First-principles data

1. Cu₂O(100) at a bridging OH coverage of 5.6 nm⁻² (a proxy for the native oxide on Cu) versus amorphous SiO₂ at a surface OH coverage of 4.1 nm⁻², initial uptake of MoCl5 after the inhibitor trimethoxy(propyl)silane (100 Pa; a layer with a one-molecule gap in each cell wherever it stays), 10 Pa precursor partial pressure: transition-state theory on optB88-vdW//r2SCAN+rVV10 (no better than guessing on published processes) (remark: r2SCAN+rVV10 missed its lab check on sticking probabilities; first steps on ideal surfaces, not a film's selectivity; one patch of a glass that a learned potential made; the slab has a lower form; this approach missed its lab check on selectivity; uptake on SiO2 may be too low; uptake on oxidised Cu may be too high) orders of magnitude in uptake-rate ratio, oxidized Cu over SiO₂, at 250 °C 2.3, orders of magnitude in uptake-rate ratio, oxidized Cu over SiO₂, at 400 °C 2.9, orders of magnitude in uptake-rate ratio, oxidized Cu over SiO₂, at 550 °C 1.0